According to HSEsol, In₃Ru (P4₂/mnm) has a calculated bandgap of 0.5 eV.